Relaxed structures from a DFT study of EtOH adsorbed on AlN(10-10), with one OH on each top Al and one H on each top N

They can include metastable forms and reference structures, such as a clean host or a free molecule. Learned potentials proposed many of the starting structures, and made any amorphous part.

A slab (Al48C2H30N48O13), relaxed in r2SCAN+rVV10 with the first 66 atoms held:
141
Lattice="10.556 0 0 -4.6852 8.7729 0 0 0 34" pbc="T T F"
H 3.759 1.331 5
H 6.495 2.793 5.001
H -1.322 4.256 5
H 1.415 5.717 5.001
H 4.154 7.18 5
H -3.665 8.642 5.001
O 1.744 0.235 5.521
O 4.482 1.697 5.521
O 7.219 3.159 5.521
O -0.599 4.622 5.521
O 2.139 6.083 5.521
O 4.877 7.546 5.521
H 8.129 1.276 6.295
H 0.311 2.738 6.295
H 3.049 4.2 6.295
H 5.787 5.662 6.295
H -2.032 7.125 6.295
H 0.706 8.587 6.295
Al 1.382 0.71 7.15
N 8.305 0.917 7.241
Al 4.12 2.172 7.15
N 0.487 2.38 7.241
Al 6.857 3.634 7.15
N 3.225 3.842 7.241
Al -0.961 5.096 7.15
N 5.963 5.304 7.241
Al 1.777 6.558 7.15
N -1.856 6.766 7.241
Al 4.515 8.021 7.15
N 0.882 8.228 7.241
Al 6.636 0.75 8.088
N 3.014 0.944 8.072
Al -1.182 2.212 8.088
N 5.751 2.406 8.072
Al 1.556 3.675 8.088
N 8.489 3.868 8.072
Al 4.293 5.137 8.088
N 0.671 5.33 8.072
Al -3.525 6.599 8.088
N 3.409 6.792 8.072
Al -0.787 8.061 8.088
N -4.409 8.254 8.072
N 6.924 0.212 9.869
Al 2.738 1.462 9.861
N -0.894 1.675 9.868
Al 5.475 2.924 9.861
N 1.844 3.137 9.868
Al -2.343 4.386 9.861
N 4.582 4.599 9.869
Al 0.395 5.848 9.861
N -3.237 6.061 9.869
Al 3.133 7.31 9.861
N -0.499 7.523 9.869
Al -4.685 8.772 9.861
Al 5.278 0.001 10.768
N 1.645 0.212 10.762
Al 8.015 1.463 10.768
N 4.383 1.675 10.762
Al 0.197 2.925 10.768
N 7.121 3.137 10.762
Al 2.935 4.387 10.768
N -0.697 4.599 10.762
Al 5.673 5.849 10.768
N 2.041 6.061 10.762
Al -2.145 7.311 10.768
N 4.778 7.523 10.762
Al 1.37 0.733 12.551
N 8.291 0.942 12.556
Al 4.105 2.194 12.554
N 0.474 2.406 12.553
Al 6.843 3.656 12.553
N 3.215 3.87 12.562
Al -0.975 5.119 12.551
N 5.947 5.329 12.563
Al 1.765 6.579 12.552
N -1.866 6.793 12.555
Al 4.5 8.04 12.552
N 0.871 8.255 12.557
N 0.67 5.331 13.448
N -4.407 8.254 13.446
Al 6.646 0.733 13.457
N 3.015 0.944 13.455
Al -1.172 2.194 13.452
N 5.75 2.409 13.457
Al 1.564 3.656 13.454
N -2.066 3.868 13.451
Al 4.306 5.112 13.478
Al -3.512 6.581 13.451
N 3.411 6.786 13.454
Al -0.775 8.043 13.456
Al -0.01 0.023 15.222
N 6.923 0.209 15.242
Al 2.725 1.49 15.237
N -0.894 1.674 15.234
Al 5.47 2.939 15.243
N 1.836 3.139 15.234
Al -2.353 4.407 15.232
Al 0.385 5.867 15.228
N -3.23 6.066 15.235
Al 3.118 7.328 15.23
N -0.497 7.523 15.242
N 4.585 4.597 15.291
N 1.658 0.188 16.076
N 4.397 1.646 16.078
N 7.146 3.105 16.072
N -0.683 4.574 16.076
N 2.051 6.036 16.075
N 4.788 7.506 16.065
Al 8.032 1.431 16.156
Al 0.203 2.898 16.16
Al 2.925 4.357 16.193
Al 5.696 5.853 16.166
Al -2.131 7.295 16.154
Al 0.604 8.748 16.16
H 1.454 0.531 17.022
H 4.273 1.953 17.049
H 6.946 3.361 17.044
H -0.874 4.911 17.026
H 1.856 6.371 17.026
H 4.598 7.847 17.015
O 8.244 0.874 17.787
O 0.365 2.329 17.792
O 2.923 3.837 17.834
O 6.05 5.499 17.837
O -1.939 6.737 17.793
O 0.788 8.192 17.795
H 6.877 5.891 18.163
H 8.994 1.246 18.267
H 1.097 2.742 18.271
H -1.225 7.13 18.309
H 1.509 8.58 18.303
H 3.704 3.633 18.369
H 5.693 4.078 18.565
O 5.46 3.127 18.734
H 8.092 3.175 19.306
H 6.204 1.613 19.865
C 6.086 2.696 19.945
C 7.43 3.362 20.155
H 7.32 4.441 20.279
H 5.423 2.9 20.794
H 7.914 2.968 21.051

A slab (Al48C2H30N48O13), relaxed in r2SCAN+rVV10 with the first 66 atoms held:
141
Lattice="10.556 0 0 -4.6852 8.7729 0 0 0 34" pbc="T T F"
H 3.759 1.331 5
H 6.495 2.793 5.001
H -1.322 4.256 5
H 1.415 5.717 5.001
H 4.154 7.18 5
H -3.665 8.642 5.001
O 1.744 0.235 5.521
O 4.482 1.697 5.521
O 7.219 3.159 5.521
O -0.599 4.622 5.521
O 2.139 6.083 5.521
O 4.877 7.546 5.521
H 8.129 1.276 6.295
H 0.311 2.738 6.295
H 3.049 4.2 6.295
H 5.787 5.662 6.295
H -2.032 7.125 6.295
H 0.706 8.587 6.295
Al 1.382 0.71 7.15
N 8.305 0.917 7.241
Al 4.12 2.172 7.15
N 0.487 2.38 7.241
Al 6.857 3.634 7.15
N 3.225 3.842 7.241
Al -0.961 5.096 7.15
N 5.963 5.304 7.241
Al 1.777 6.558 7.15
N -1.856 6.766 7.241
Al 4.515 8.021 7.15
N 0.882 8.228 7.241
Al 6.636 0.75 8.088
N 3.014 0.944 8.072
Al -1.182 2.212 8.088
N 5.751 2.406 8.072
Al 1.556 3.675 8.088
N 8.489 3.868 8.072
Al 4.293 5.137 8.088
N 0.671 5.33 8.072
Al -3.525 6.599 8.088
N 3.409 6.792 8.072
Al -0.787 8.061 8.088
N -4.409 8.254 8.072
N 6.924 0.212 9.869
Al 2.738 1.462 9.861
N -0.894 1.675 9.868
Al 5.475 2.924 9.861
N 1.844 3.137 9.868
Al -2.343 4.386 9.861
N 4.582 4.599 9.869
Al 0.395 5.848 9.861
N -3.237 6.061 9.869
Al 3.133 7.31 9.861
N -0.499 7.523 9.869
Al -4.685 8.772 9.861
Al 5.278 0.001 10.768
N 1.645 0.212 10.762
Al 8.015 1.463 10.768
N 4.383 1.675 10.762
Al 0.197 2.925 10.768
N 7.121 3.137 10.762
Al 2.935 4.387 10.768
N -0.697 4.599 10.762
Al 5.673 5.849 10.768
N 2.041 6.061 10.762
Al -2.145 7.311 10.768
N 4.778 7.523 10.762
Al 1.762 6.581 12.549
Al 1.367 0.729 12.552
N 8.294 0.945 12.557
Al 4.107 2.195 12.552
N 0.473 2.404 12.556
Al 6.843 3.656 12.554
N 3.211 3.867 12.552
Al -0.976 5.118 12.553
N 5.953 5.332 12.562
N -1.872 6.79 12.563
Al 4.503 8.042 12.552
N 0.87 8.256 12.555
N 3.015 0.943 13.448
N 0.672 5.33 13.449
N 3.407 6.793 13.446
Al 6.647 0.733 13.455
Al -1.172 2.195 13.458
N 5.752 2.406 13.455
Al 1.566 3.655 13.452
N -2.068 3.871 13.457
Al 4.301 5.118 13.452
Al 7.043 6.574 13.479
Al -0.776 8.043 13.453
N -4.406 8.249 13.456
Al 10.544 0.017 15.233
N 6.925 0.213 15.242
Al 2.727 1.482 15.226
N -0.892 1.673 15.243
Al 5.461 2.952 15.236
N 1.842 3.133 15.234
Al 8.204 4.401 15.242
N 4.571 4.6 15.229
Al 0.385 5.87 15.227
Al 3.121 7.33 15.225
N -0.494 7.529 15.237
N 7.319 6.058 15.294
N 1.658 0.19 16.079
N 4.395 1.651 16.077
N 7.133 3.107 16.078
N -0.673 4.569 16.067
N 2.054 6.036 16.073
N 4.785 7.503 16.069
Al 8.028 1.438 16.159
Al 0.213 2.897 16.158
Al 2.94 4.359 16.158
Al 5.653 5.822 16.19
Al -2.12 7.305 16.176
Al 0.606 8.758 16.154
H 1.465 0.537 17.025
H 4.192 1.996 17.023
H -0.859 4.846 17.035
H 1.864 6.371 17.024
H 4.593 7.829 17.024
H 7.021 3.416 17.05
O 8.218 0.889 17.796
O 0.421 2.359 17.796
O 3.109 3.789 17.79
O 5.619 5.33 17.837
O -1.742 6.9 17.834
O 0.798 8.203 17.793
H -0.93 7.316 18.168
H 8.944 1.277 18.298
H 1.167 2.746 18.272
H 3.84 4.216 18.26
H 1.515 8.589 18.309
H 6.402 5.099 18.361
H -2.133 5.466 18.573
O 8.07 4.554 18.727
H 7.25 2.3 19.811
H -1.106 3.502 19.85
C -2.053 4.036 19.99
C 7.439 3.105 20.524
H 6.506 3.645 20.695
H -1.878 4.865 20.685
H 7.758 2.659 21.467
